Computed values

Within DFT (r2SCAN), Al$_9$CoRuMo [R3, No. 146] is found to have a magnetic moment of 0.12 μB/atom.

Ga$_6$InAs$_5$P$_2$ [Imm2, No. 44] was studied in hybrid DFT (HSE06), where its calculated band gap equals 1.39 eV.

AlAuGeSe$_4$ [I$\bar{4}$, No. 82] was studied in DFT (LDA), where its hole mass (harmonic mean over directions) equals 0.203 m_e.

Within hybrid DFT (HSE06), Cu2HgSnSe2S2 [Fmm2] (+1.6% biaxial strain in the (001) plane, other dimensions held) is found to have a calculated band gap of 0.49 eV.